Computed values

With r2SCAN ΔSCF on r2SCAN+rVV10 geometries, we obtain for a surface Ti atom (bonded to 5 O, and to O of the adsorbate; 1.6 Å below the adsorbate-free surface's top heavy atom) beside intact adsorbed EtOH on OH-terminated anatase TiO2(001) (4.7 terminal OH nm⁻²) (coverage 0.78 per nm²) (remark: the real surface's full reconstruction is left out; its calibration, in a metal, may not carry over; less sure for a transition metal in a compound) a Ti 2p3/2 core ionization energy (relative to the vacuum level of the surface with no adsorbate, calibrated using one experimental peak) of 463.55 eV.